First-principles data

Crystal; Space group; System; Method; Remark; Result
ordered In0.8Ga0.2P0.6Sb0.4; R3m; -; LDA; doubtful: it includes the strain energy of another functional's geometry; ΔHf -0.08 eV per atom
PbAg2S2; P-3m1; -; PBEsol; -; frequency of the lowest Γ-point optical mode (negative values denote imaginary frequencies) 49.75 1/cm
Cu3InRh2O6; C2/m; -; PBEsol0; -; theoretical band-gap energy 2.99 eV
La2Ir3Ga; R-3m; -; PBEsol; without LO-TO splitting; highest optical phonon frequency at Γ 245 1/cm
Si5C3; Amm2; at a pressure of 8 GPa; r2SCAN; -; near-Fermi-level density of states (DOS, window half-width ≈ 0.2 eV) 0.256 states/eV per atom
AuZr2Hf; P4/mmm; -; PET-OMat-S (machine-learned potential); -; ΔHf -0.33 eV per atom
InSc2Ag; P4/mmm; -; LAK; doubtful: it includes the strain energy of another functional's geometry; ΔHf -0.31 eV per atom
Pt2NbMg; P4/mmm; -; r2SCAN-L; doubtful; "near-Fermi-level density of states (DOS, window half-width ≈ 0.2 eV) 0.435 states/eV per atom; average Fermi velocity 5.538 10⁵ m/s"